First-principles data

## one Li atom on free-standing pristine monolayer 1T-PtS2, at the transition state for passing through
r2SCAN+rVV10 results
energy cost of deforming the sheet: 3.00 eV